Simulation summary

DFT (r2SCAN) run on MnP-type VS, (010) surface, 4.7 Å film finished: density of states within about 0.2 eV of the Fermi level = 0.150 states/eV per atom, spin polarisation near the Fermi level = -14.56 %, largest spin moment on one atom = 1.714 μB
DFT-LDA run on Hf3N2 (R-3c, #167) finished: density of states within about 0.2 eV of the Fermi level = 0.373 states/eV per atom
hybrid DFT (HSE06) run on Hf3BSe3 (P21/m, #11), (010) surface, 5.3 Å film finished: density of states within about 0.2 eV of the Fermi level = 0.369 states/eV per atom
DFT (PBEsol) run on Co3Ru2 (C2/m, #12), (100) surface, 10.9 Å film (remark: doubtful) finished: density of states within about 0.2 eV of the Fermi level = 1.441 states/eV per atom, spin polarisation near the Fermi level = -7.90 %, largest spin moment on one atom = 1.445 μB
DFT-LDA run on Ni2Sc3Mg (P4/mmm, #123), (110) surface, 6.7 Å film (remark: doubtful) finished: density of states within about 0.2 eV of the Fermi level = 0.798 states/eV per atom
DFT (r2SCAN) run on WPd4 (I4/m), (001) surface, 9.6 Å film finished: density of states within about 0.2 eV of the Fermi level = 0.816 states/eV per atom
HISS run on Al4CuAg (P3m1, #156), (11-20) surface, 5.7 Å film (remark: doubtful: the cells may differ in a second way, such as a distortion that only some of them made, so their differences needn't come from the stated change) finished: density of states within about 0.2 eV of the Fermi level = 0.290 states/eV per atom
DFT (r2SCAN) run on NbZr4N4 (I4/m, #87), (100) surface, 14.1 Å film finished: density of states within about 0.2 eV of the Fermi level = 0.384 states/eV per atom
hybrid DFT (HSE06) run on Ni9Ti2Zr (R-3m, #166), (0001) surface, 12.5 Å film finished: density of states within about 0.2 eV of the Fermi level = 0.211 states/eV per atom
DFT (r2SCAN) run on Nb4VIr5 (P4/mmm), (110) surface, 8.0 Å film finished: density of states within about 0.2 eV of the Fermi level = 1.035 states/eV per atom
DFT (r2SCAN) run on CuCo5 (P-6m2, #187), (11-20) surface, 3.7 Å film finished: density of states within about 0.2 eV of the Fermi level = 0.808 states/eV per atom, largest spin moment on one atom = 2.150 μB
HISS run on SnRuCa, (100) film, about 9 Å thick (on the ordered crystal's own axes) finished: density of states within about 0.2 eV of the Fermi level = 0.289 states/eV per atom
r²SCAN+SOC run on Pd3Se (Cmcm, #63), (100) surface, 3.8 Å film finished: density of states within about 0.2 eV of the Fermi level = 0.790 states/eV per atom
vdW-DF3-opt2 run on Co2ZnSi (Fm-3m), (110) surface, 5.9 Å film finished: density of states within about 0.2 eV of the Fermi level = 0.872 states/eV per atom
HISS run on Nb2CN (P3m1, #156) finished: density of states within about 0.2 eV of the Fermi level = 0.293 states/eV per atom
hybrid DFT (HSE06) run on CuAgLa2, (110) film, about 8 Å thick, with Mg for the outermost Ag finished: density of states within about 0.2 eV of the Fermi level = 0.826 states/eV per atom
vdW-DF2 run on TiCuSb (I4/mmm), (001) surface, 13.4 Å film finished: density of states within about 0.2 eV of the Fermi level = 0.881 states/eV per atom
HSE03 run on NbMoS3Se (Pm) finished: density of states within about 0.2 eV of the Fermi level = 0.415 states/eV per atom
vdW-DF run on AlRu3Nb2 (P4/mmm, #123), (110) surface, 8.7 Å film (remark: doubtful) finished: density of states within about 0.2 eV of the Fermi level = 0.534 states/eV per atom
hybrid DFT (HSE06) run on CuAgW, (100) film, about 11 Å thick, with Ru for the outermost Ag finished: density of states within about 0.2 eV of the Fermi level = 0.472 states/eV per atom
DFT (PBEsol) run on HfMn2P2 (I4/mmm), (100) surface, 3.8 Å film finished: density of states within about 0.2 eV of the Fermi level = 0.641 states/eV per atom, spin polarisation near the Fermi level = -15.34 %, largest spin moment on one atom = 2.286 μB
DFT (PBEsol) run on Y3GeTe2 (P-3m1, #164), (11-20) surface, 8.5 Å film finished: density of states within about 0.2 eV of the Fermi level = 0.487 states/eV per atom
DFT (PBEsol) run on PtPd2Ge4 (R-3m), (11-20) surface, 3.9 Å film finished: density of states within about 0.2 eV of the Fermi level = 0.620 states/eV per atom
hybrid DFT (HSE06) run on In3Ti4 (P63/m, #176), (10-11) surface, 7.8 Å film finished: density of states within about 0.2 eV of the Fermi level = 0.699 states/eV per atom
r²SCAN+rVV10 run on InNi2Zr2 (Cmmm, #65), (110) surface, 15.0 Å film finished: density of states within about 0.2 eV of the Fermi level = 0.770 states/eV per atom
hybrid DFT (HSE06) run on Co3WTi2Ge3 (Amm2, #38) finished: density of states within about 0.2 eV of the Fermi level = 0.394 states/eV per atom, spin polarisation near the Fermi level = 9.04 %, largest spin moment on one atom = 1.611 μB
DFT (PBEsol) run on Zr4SiC2P (P-6m2, #187), (11-20) surface, 8.4 Å film finished: density of states within about 0.2 eV of the Fermi level = 0.351 states/eV per atom
DFT (r2SCAN) run on Ag6Au2Mn (C2/m, #12), (001) surface, 12.1 Å film finished: density of states within about 0.2 eV of the Fermi level = 0.283 states/eV per atom, largest spin moment on one atom = 4.434 μB
HISS+SOC run on LaC8 (P6/mmm, #191), (10-11) surface, 6.3 Å film finished: density of states within about 0.2 eV of the Fermi level = 0.133 states/eV per atom
rVV10 run on AlCaSi (I41md, #109) finished: density of states within about 0.2 eV of the Fermi level = 0.357 states/eV per atom
WC run on ScSi (Pnma) finished: density of states within about 0.2 eV of the Fermi level = 0.518 states/eV per atom
r²SCAN+D3(BJ)-ATM run on ordered TiIn0.8Ga0.2 (P4/mmm, #123), (110) surface, 4.1 Å film finished: density of states within about 0.2 eV of the Fermi level = 2.063 states/eV per atom